- Pd₄GeSb (0 1 3) (Pnma): RPBE surface energy 0.72 J/m2
- HgZn3S4 (P-43m), (210) surface: r²SCAN+rVV10 surface energy 0.66 J/m2
- Ti₄InSe₈ (R3̄m): r²SCAN+rVV10 bulk modulus 33 GPa
- Ti₆SiC₄ (P6₃/mmc): r2SCAN formation energy -0.89 eV/atom
- Sn₃RhSr₃ (C2/m), neutral V_Sn defect, Sn-rich: r2SCAN formation energy 1.75 eV
- Ti2TaC3 (Immm), (010) surface: r2SCAN surface energy 1.69 J/m2
- Mg2MnWO6 (P-1): r2SCAN bulk modulus 141 GPa
- Pd₇Np (Fm3̄m): r2SCAN volume 16.1 Å³/atom